ordered Sr0.5Ca2.5GeO (I4/mmm) / r2SCAN+rVV10 (remark: doubtful: the cell and its end members may not have kept one structure) / mixing energy relative to Ca3GeO and Sr3GeO in the Pm-3m structure 15.67 meV per atom
Sr2CaGeO (P4/mmm) / r2SCANh (remark: doubtful: the cell and its end members may not have kept one structure) / mixing energy relative to Ca3GeO and Sr3GeO in the Pm-3m structure 24.49 meV per atom
ordered Sr2.5Ca0.5GeO (I4/mmm) / r2SCAN+rVV10 (remark: doubtful: the cell and its end members may not have kept one structure) / mixing energy relative to Ca3GeO and Sr3GeO in the Pm-3m structure 11.86 meV per atom